{"formula": "KCaAlTe3", "sg": "Cmcm", "xc": "r2SCAN+rVV10", "nearest neighbours (Al–Te) [Å]": 2.58, "nearest neighbours (Ca–Te) [Å]": 3.15, "nearest neighbours (K–Te) [Å]": 3.57}
{"formula": "Tl4Ac3ScS8", "sg": "R-3m", "xc": "r2SCAN+rVV10", "nearest neighbours (Sc–S) [Å]": 2.69, "nearest neighbours (Ac–S) [Å]": 2.94, "nearest neighbours (Tl–S) [Å]": 3.21}
{"formula": "Y12Co6Cu", "sg": "Im-3", "xc": "r²SCAN", "nearest neighbours (Co–Co) [Å]": 2.16, "nearest neighbours (Y–Co) [Å]": 2.70, "nearest neighbours (Y–Cu) [Å]": 3.44}
{"formula": "IrGaSn3", "sg": "C2/m", "xc": "r²SCAN", "nearest neighbours (Ir–Ga) [Å]": 2.51, "nearest neighbours (Ir–Sn) [Å]": 2.72}